crystal & space group & system & functional & remark & result \\
\hline
In-doped rocksalt GaN with 25% of the cation sites substituted & - & zero pressure, one Ga$_{36}$In$_{12}$N$_{48}$ SQS & HSE06 on r²SCAN+rVV10 geometries & the same calculation in r2SCAN+rVV10 missed its lab check & E − E$_{wz}$ 854.9 meV per formula unit \\
pristine (100) surface of TiN & - & reaction Ru(EtCp)(dmpd) → Ru(EtCp)* + dmpd* (Ru(EtCp)(dmpd) = (2,4-dimethylpentadienyl)(ethylcyclopentadienyl)ruthenium) at a full inhibitor layer of acetic acid (bound by AcOH → C2H3O2* + ½ H2; 5.6 per nm²), less one molecule per cell,, 1.78 nm² supercell, gas pressure 10 Pa & transition-state theory on optB88-vdW//r²SCAN+rVV10 & not checked against measurements; a product has no bond to the surface, and might desorb; from a constrained structure, not a true saddle; with estimated vibrations & log10 of the net rate per site in s⁻¹ at 150 °C, ignoring competing reactions -24.0; log10 of the net rate per site in s⁻¹ at 250 °C, ignoring competing reactions -18.7; log10 of the net rate per site in s⁻¹ at 350 °C, ignoring competing reactions -16.0 \\
m-Hf$_{0.5}$Zr$_{0.5}$O$_{2}$ (110) slab in vacuum (P21/c, 8 cation layers) & - & ordered in alternate Hf and Zr planes, both in-plane lattice constants strained by +3%, zero adsorbate coverage & one-shot HSE06 on r²SCAN+rVV10 orbitals and geometries & this method missed its lab check; the k-mesh can miss a band edge & IP (bulk VBM, average of both sides) 6.83 eV \\
Ta adatom at a close-packed W(110) step & - & - & transition-state theory on RPBE with r²SCAN+rVV10's prefactor & the same calculation in r2SCAN+rVV10 missed its lab check on barriers; the prefactor is assumed, and may be tenfold off & step-edge exchange rate per path for adatom descent at 25 °C 4.8e-11 s⁻¹; step-edge exchange rate per path for adatom descent at 100 °C 1.6e-06 s⁻¹; step-edge exchange rate per path for adatom descent at 250 °C 0.23 s⁻¹; step-edge exchange rate per path for adatom descent at 400 °C 160 s⁻¹ \\
*Mo(HF)(NH)F$_{3}$ → *Mo(NH)F$_{3}$ + *HF on β-Mo$_{2}$N(001) (Mo/N-terminated) & - & - & RPBE//rev-vdW-DF2 & - & forward activation barrier from the adsorbed reactant 0.01 eV \\
HCl-modified H:Si(100)-(2×1) (1.7 added HCl/nm², originally one H per dimer atom) & - & recoil ejection of Cl from the surface, outermost Cl coordinated to 1 Si of the surface, one run after a 4.899 eV kick straight out along the normal, lateral cell area 1.18 nm², 0 K & r²SCAN molecular dynamics & - & kinetic energy of Cl along the surface normal at t = 10.28 fs 3.96 eV; kinetic energy of Cl along the surface normal at t = 22.79 fs 2.65 eV; kinetic energy of Cl along the surface normal at t = 38.19 fs 1.61 eV; kinetic energy of Cl along the surface normal at t = 55.79 fs 0.98 eV; kinetic energy of Cl along the surface normal at t = 79.99 fs 0.65 eV; kinetic energy of Cl along the surface normal at t = 108.59 fs 0.52 eV \\
gas-phase reaction between Si(CH$_{3}$)$_{4}$ and SiH$_{2}$ yielding the insertion product CH$_{3}$SiH$_{2}$Si(CH$_{3}$)$_{2}$CH$_{3}$ & - & - & PBE0-D3(BJ)//ωB97X-D3(BJ) & - & enthalpy of reaction at 298 K -236.1 kJ mol⁻¹ \\
Si–Si scission by aqueous NH$_{4}$⁺/HF$_{2}$⁻ in Si(OH)$_{3}$-SiH$_{3}$ (Si cluster model) & - & 3 additional explicit water molecules, 1 M preassociated etchant, associative pathway & LC-ωPBE-D3(BJ)/SMD//B3LYP-D4 & this method missed its lab check & ΔG(INT3) vs. separated reactants (bond broken, new group on the center, 25 °C) 68.3 kJ mol⁻¹; free energy of TS4 (2 hydrogen transfers) relative to the isolated reactants at 25 °C 83.3 kJ mol⁻¹; free energy of the product complex with respect to the isolated reactants at 25 °C -93.6 kJ mol⁻¹ \\
3C-SiC & F$\bar{4}$3m & C-on-Si antisite complexed with an interstitial H atom ($\mathrm{C_{Si}}$–$\mathrm{H_{i}}$), most stable configuration of each charge state & r²SCAN & not checked against measurements & ε(0/+1) − E$_{v}$ 1.07 eV; pressure coefficient of the (+1/0) transition level relative to the valence band maximum 3 meV/GPa; ∂(E$_{CBM}$ − ε(+1/0))/∂P -6 meV/GPa \\
SiCl$_{3}$I bound to the Si-terminated (210) face of HfSi (unit cell with b < c < a) & - & - & RPBE//rev-vdW-DF2 & the same calculation in rev-vdW-DF2 missed its lab check on binding energies; an adsorbate has partly split & G$_{ads}$ (harmonic), 10 Pa, 200 °C 0.50 eV; G$_{ads}$ (harmonic), 10 Pa, 300 °C 0.76 eV; G$_{ads}$ (harmonic), 10 Pa, 400 °C 1.01 eV \\
the gas-phase dissociative electron attachment e⁻ + AsHPh → AsPh⁻ + H & - & - & PBE0-D3(BJ)//ωB97X-D3(BJ) & not checked against measurements & E$_{th}$ (thermochemical, 0 K) 1.63 eV \\
ZnGaInO$_{4}$ & P2/m & Mg incorporated on the Zn sublattice complexed with Sn incorporated on the In sublattice ($\mathrm{Mg_{Zn}}$–$\mathrm{Sn_{In}}$), Ga and Zn ordered in rows, charge +1, on the In site with 6 O at 2.17 to 2.23 Å, atom: O with 1 Mg at 2.03 Å, 1 Sn at 2.08 Å and 2 In at 2.21 to 2.22 Å, 2.0 Å from the defect & HSE06 ΔSCF on r²SCAN geometries & such values missed their lab check & O 1s core-level shift relative to the same site in the perfect crystal 0.63 eV; O 1s core-level shift with respect to the site-averaged pristine bulk value 0.40 eV \\
33.3° [111] asymmetric tilt grain boundary ($\bar{1}$ 7 $\bar{6}$)/($\bar{2}$ 3 $\bar{1}$) in fcc Ir & - & - & r²SCAN & not checked against measurements & grain boundary energy (γ$_{gb}$) 1.92 J/m² \\
single-silanol-terminated (101) surface of α-cristobalite SiO$_{2}$ with a hydroxyl density of 4.9 nm⁻² & - & etch step (*O)3Hf(OH) + HF(g) → (*O)3HfF + H2O(g) (HF replacing OH; Hf in place of the reacting Si atom), computational cell spanning 1.63 nm² in the surface plane & rev-vdW-DF2//r²SCAN+rVV10 & not checked against measurements & overall reaction energy (isolated reactants to isolated products) -0.47 eV; reaction energy ΔE$_{r}$ (free reactants to adsorbed products, desorption excluded) -1.14 eV; desorption energy of the gas-phase product 0.68 eV \\
amorphous HfO$_{2}$ with 6.7×10¹⁴ OH/cm² & - & (cyclopentadienyl)tris(dimethylamido)hafnium adsorbed on a full inhibitor layer of butyltrihydroxysilane (bound by Si(nBu)(OH)3 + OH* → SiC4H11O3* + H2O; 4.2 per nm²), less one molecule per cell,, 1.19 nm² supercell, gas pressure 10 Pa & transition-state theory on optB88-vdW//r²SCAN+rVV10 & not checked against measurements; one patch of a glass that a learned potential made; the reference layer relaxed to a lower form; with estimated vibrations & log10(equilibrium coverage) of the molecularly adsorbed species at 250 °C, as a fraction of sites and with reactions neglected -5.1 \\
an isolated pair of neutral Co and Rh atoms & - & lowest electronic state found, relative to the separate atoms & scalar-relativistic MP2 & not checked against measurements; less sure, as one determinant describes the pair poorly; far from CCSD(T), as second order isn't enough & interatomic potential at 1.3 Å 19.64 eV; interatomic potential at 1.4 Å 9.808 eV; interatomic potential at 1.6 Å 0.386 eV \\
Si–O scission by 2 HF(aq) in the Si(OH)$_{2}$F-OSiH$_{3}$ cluster representing SiO$_{2}$ & - & 3 additional explicit water molecules, 1 M preassociated etchant, associative pathway & LC-ωPBE-D3(BJ)/SMD//B3LYP-D4 & this method missed its lab check & largest free energy barrier at 25 °C measured from the reactants or any preceding minimum 52.2 kJ mol⁻¹; log10 of the pseudo-first-order Eyring rate constant per bond in s⁻¹ at 25 °C and 1 mol/L preassociated etchant 3.6 \\
P_Se in free-standing puckered monolayer SnSe & - & - & HSE & a carrier spreads over the cell; such sites, shapes and spins missed their lab check & μ$_{spin}$, net, at charge 0 1 μ_B; P–Sn bond length to the nearest neighbor (q = 0) 2.60 Å; net atomic charge of P from Bader analysis, charge state 0 -1.06 e \\
IM2 (aqueous Si–N cleavage by OH⁻, Si(NH$_{2}$)$_{3}$-NHCH$_{3}$ cluster model of SiCN) & - & 3 further explicit waters, etchant at 1 mol/L, associative path; at this point: adduct & ωB97M-V/SMD//B3LYP-D4 & - & Wiberg bond order (WBO) of the silicon–nitrogen bond to the leaving group 0.38; central Si atomic charge (IAO) 1.71 e; partial charge on the leaving nitrogen from intrinsic atomic orbital analysis -0.64 e; WBI of the newly formed Si–O bond 0.58 \\
Si(001)-supported HfO$_{2}$/SiO$_{2}$ containing Al dopants & - & model's 2 O atoms bonded to one Al and one Si in the amorphous HfO2 in a stack & PBEsol on HSE06 geometries & atoms' shifts narrowly missed their lab check; one small model of the interface; includes this model's interface dipole & mean O 1s binding energy shift in the initial-state approximation with respect to the average line position within the amorphous SiO$_{2}$ on top of the channel -0.03 eV; min. initial-state O 1s CLS w.r.t. the average BE within a-SiO$_{2}$ on the upper channel face -0.11 eV; highest initial-state ΔE$_{B}$(O 1s) relative to the mean E$_{B}$ inside the amorphous SiO$_{2}$ layer on the upper side of the channel 0.05 eV \\
wurtzite GaN & P63mc & Ge on N's site, net spin 1 μB at charge 0 and 0 μB at charge -1 & HSE & such values missed their lab check & relaxation energy in charge state 0, from the equilibrium geometry of charge state -1 0.52 eV; Huang–Rhys factor S for relaxation in charge state 0 from the geometry of charge state -1 12; ħω_eff, charge state q = 0, along the 0/-1 configuration coordinate 35 meV; relaxation energy in charge state -1, from the equilibrium geometry of charge state 0 0.55 eV; Huang–Rhys factor S for relaxation in charge state -1 from the geometry of charge state 0 12; ħω_eff, charge state q = -1, along the 0/-1 configuration coordinate 38 meV \\
α-AlLuB$_{4}$ & - & r2SCAN-relaxed structure, c < a < b & HSE & - & ρ₀λ product along a (constant mean free path approximation) 33.6 ×10⁻¹⁶ Ω m²; ρ₀λ product along b (constant mean free path approximation) 32.6 ×10⁻¹⁶ Ω m²; c-axis ρ₀λ figure of merit in the constant-mean-free-path approximation 14.1 ×10⁻¹⁶ Ω m²; ρλ (constant λ, from direction-averaged σ) 22.8 ×10⁻¹⁶ Ω m² \\
an isolated pair of neutral Cu atoms & - & lowest electronic state found, spin-unrestricted & scalar-relativistic r²SCAN & - & net number of unpaired electrons at 1.4 Å 0.00; net number of unpaired electrons at 1.5 Å 0.00; net number of unpaired electrons at 1.6 Å 0.00; net number of unpaired electrons at 1.8 Å 0.00; net number of unpaired electrons at 2 Å 0.00 \\
single Cl atom adsorbed on the bare (001) surface of W$_{2}$N in the tetragonal β-Mo$_{2}$N structure & - & - & transition-state theory on r²SCAN+rVV10 with rev-vdW-DF2's prefactor & this method missed its lab check on barriers; the slab's magnetism may be an artefact; the surface is metastable, as it has a lower form & jump rate per path along the easiest diffusion direction at 25 °C 8.1e+09 s⁻¹; jump rate per path along the easiest diffusion direction at 100 °C 2.8e+10 s⁻¹; jump rate per path along the easiest diffusion direction at 250 °C 1.2e+11 s⁻¹ \\